DFT results

## Sn2As2Te5 (space group P-3m1), Cl substituting for Te (next to 3 As and 3 Sn), 1 in 20
HSE06 results
theoretical E_LUMO − E_HOMO: 0.000 eV

## SrPbHf2O6 (space group Amm2, orthorhombic), Au_Pb, 1 of 4 replaced
r2SCAN+rVV10 results
theoretical E_LUMO − E_HOMO: 0.901 eV

## Al2MnWO8 (space group Cmmm), neutral O vacancy (next to 1 Al, 1 Mn and 1 W), 48-atom cell
PBEsol results
theoretical E_LUMO − E_HOMO: 0.136 eV

## BaCu2O2 (space group I4_1/amd, tetragonal), Ti_Ba, x_Ti = 25%
HSE06 results
theoretical E_LUMO − E_HOMO: 0.688 eV